compound	symmetry	case	functional	remark	maximum zone-center phonon frequency (no LO-TO splitting) [cm-1]
BSe	R-3m	at 1 GPa	rev-vdW-DF2	without LO-TO splitting	1033
monoclinic WNbS4	No. 10	-	rVV10	without LO-TO splitting	385
rhombohedral GeSbSe3	No. 148	-0.5% [1-100] uniaxial strain	PET-OMat-S+D3(BJ) (machine-learned potential)	without LO-TO splitting	305
tetragonal Au4RhMg2	No. 139	-	HSE06	without LO-TO splitting	253
double perovskite NbLuBa2O6	-	-	HISS+SOC	without LO-TO splitting	848
tetragonal CuAgCaSi2	No. 119	under 3 GPa pressure	r²SCAN	without LO-TO splitting	459
tetragonal Ni2CuMo	No. 139	-	PBEsol	without LO-TO splitting	267
orthorhombic MnTiBaSb2O	No. 47	-	r²SCAN	without LO-TO splitting	371
tetragonal GaZrSe	No. 129	-	PBEsol	without LO-TO splitting	232
Cs4Na2Li2TeSe3	Fmm2	at 3 GPa	HSE06	without LO-TO splitting	318
rhombohedral GaIn3P3Sb	No. 160	-	r²SCAN	without LO-TO splitting	352
monoclinic BaAs3	No. 12	-	PET-OMAD-S (machine-learned potential)	without LO-TO splitting	240